Simulation summary

formula  symmetry  case  functional  remark  result
Hg4S2SeTe  Cm  (010) surface, 4.3 Å film  LDA  doubtful: it includes the strain energy of another functional's geometry  surface energy γ 0.4 J/m2
Nb2AsP  Imm2  (010) surface, 5.1 Å film  GGA-PBEsol  -  average nearest-neighbor distance 2.497 angstrom; vertical distance between the film's topmost and bottommost nuclei 3.403 angstrom; minimum interatomic distance 2.443 angstrom
Zn5Se2Te3  R3m  (11-20) surface, 8.4 Å film  GGA-PBE  -  valence band maximum below the vacuum level 5.3 eV
LiScS2  R-3m  P substituting for S, 1 in 14  GGA-PBE  -  substitutional energy 3.0 eV